Simulation summary

Task: estimate the r2SCAN+rVV10 result for the band of the rock of CH3 bonded to Si (mixed with the antisymmetric Si-C stretch of CH3 bonded to Si; the 2nd highest in wavenumber of 3 such; 2 modes per cell) at the reacting site after the step N-H* + SiMe3Cl → N-SiMe3* + HCl on β-Si3N4(0001) with 6.0 NH2 and 6.0 NH per nm² (1.5 nm² cell) (remark: such values missed their lab check in r2SCAN+rVV10; the product may have lower forms).
Answer: intensity-weighted harmonic frequency ΣI_iω_i/ΣI_i 770 cm^-1 and harmonic frequency of the deuterated isotopologue (D replacing H) 630 cm^-1

Task: estimate the r²SCAN result for a Te_{Si}-Cl_{i} pair in Si (silicon) (charge +1, C1 but nearly Cs symmetry, local vibrational mode: the only one, mainly a stretch of Si-Cl) (remark: may depend on the cell's size and k-points).
Answer: ν_harm 544 cm^-1, harmonic wavenumber (³⁷Cl in place of ³⁵Cl at the defect's Cl) 540 cm-1 and harmonic frequency with one ²⁸Si atom 2.07 Å from the defect's Cl replaced by ³⁰Si 537 cm^-1

Q: What does HSE06 at r2SCAN's lattice give for an Al_{Si}-B_{Si} pair in quartz (silica) (space group P3221) (charge -1, C1 symmetry, local vibrational mode: the only one, in a phonon gap) (remark: its lab check passed, but had no case like this; may lie within the host's longitudinal optical band)?
A: The ν_harm is 937 cm^-1.

Q: What does PBEsol at r2SCAN's lattice give for a C_{O}-C_{O} pair in monoclinic hafnium oxide (charge +2, at a 3-fold site of O, C1 symmetry, local vibrational mode: the only one, mainly a stretch of C-C) (remark: its lab check passed, but had no case like this)?
A: The ν_harm is 1857 cm^-1.